Computed values

- C4H12N2O10P2V2 (P21/c, No. 14): r²SCAN+U+rVV10 shear modulus 21.7 GPa, Young's modulus 56.7 GPa, Poisson ratio 0.31, density 2.41 g/cm³, hydrostatic bulk modulus 43.8 GPa, universal anisotropy index 1.4